Q: What does RPBE give for Si diffusion along the coincidence interface of Mo(001) with TiN(001) (matched at 8:9 surface cells, rotated by 45°, TiN strained by -0.7% and -0.7%) (remark: the same calculation in r2SCAN missed its lab check; an idealized interface)?
A: The Si–V pair migration energy along [010] (Mo sites) is 2.51 eV, the Si–V pair migration energy along [-100] (Mo sites) is 2.51 eV, the migration activation energy Em of interstitial(cy) Si parallel to [010] is 2.23 eV and the migration activation energy Em of interstitial(cy) Si parallel to [-100] is 2.23 eV.